Simulation summary

compound, space group, case, functional, remark, result
Hf3Ti4N7, R-3m, at 4 GPa, PET-OMAD-S (machine-learned potential), -, volume 10 Å³/atom
gold copper oxide (AuCu₇O₄), C2/m, -, GGA-PBE, doubtful, lattice constant c 8.802 Å; β of the conventional cell 92.42 °; mean distance from the Au site to its 2 nearest neighbours 2.101 Å